Q: What does DFT (PBE) give for TaCo2 (space group Fd-3m)?
A: The total magnetic moment per atom is 0.15 μ_B/atom.

Q: What does PBE+D3(BJ) give for YMoSe3 (space group P3m1) (+0.75% uniaxial strain along [11-20])?
A: The total magnetic moment per atom is 0.25 μ_B/atom.